Simulation summary

Formula  Space group  Method  Result
PtPd$_3$Ni$_4$  I4/mmm  PBEsol  mass per unit volume 12.27 g cm⁻³; avg. NN distance r$_{NN}$ 2.592 Å; lattice parameter a 3.772 Å; lattice constant c 14.24 Å; ⟨d⟩ from the Pt site to its 12 NNs 2.617 Å
C$_7$H$_7$IO$_4$  P$\bar{1}$  r2SCAN+D3(BJ)  V/N 11.3 Å^3/atom